DFT results

Al3VO6 [R3]
functional: r2SCAN+U
site magnetic moment (max.): 1.53 μB
magnetization: 0.00 T
magnetic energy difference ΔE = E_other − E_FM (lowest-energy other order): -2 meV per magnetic atom

NaCoTaO4 [P1]
functional: r2SCAN+U
remark: the magnetic order is undecided
site magnetic moment (max.): 2.59 μB
magnetization: 0.15 T
magnetic energy difference ΔE = E_other − E_FM (lowest-energy other order): -37 meV per magnetic atom

CrAgAl2 [P4mm]
functional: DFT (r2SCAN)
site magnetic moment (max.): 3.18 μB
magnetization: 0.00 T
Fermi-level spin polarization magnitude: 7 %
magnetic energy difference ΔE = E_other − E_FM (lowest-energy other order): -187 meV per magnetic atom

Sr2ZnCoO4 [Pmc21]
functional: r2SCAN+U
site magnetic moment (max.): 2.45 μB
magnetization: 0.00 T
magnetic energy difference ΔE = E_other − E_FM (lowest-energy other order): -63 meV per magnetic atom

InVTe3 [R-3m]
functional: HSE06+D3
site magnetic moment (max.): 2.59 μB
magnetization: 0.00 T
magnetic energy difference ΔE = E_other − E_FM (lowest-energy other order): -16 meV per magnetic atom

BaNiInO4 [P2/m]
functional: r2SCAN+U
site magnetic moment (max.): 0.87 μB
magnetization: 0.00 T
magnetic energy difference ΔE = E_other − E_FM (lowest-energy other order): -2 meV per magnetic atom

Sc4MgFe2Ni [R3m]
functional: DFT (r2SCAN)
remark: the magnetic order is undecided
site magnetic moment (max.): 2.69 μB
magnetization: 0.22 T
Fermi-level spin polarization magnitude: 44 %
magnetic energy difference ΔE = E_other − E_FM (lowest-energy other order): 2 meV per magnetic atom

CoNi5Si4 [P21/m]
functional: DFT (r2SCAN)
remark: the magnetic order is undecided
site magnetic moment (max.): 0.58 μB
magnetization: 0.00 T
Fermi-level spin polarization magnitude: 0.00 %
magnetic energy difference ΔE = E_other − E_FM (lowest-energy other order): -4 meV per magnetic atom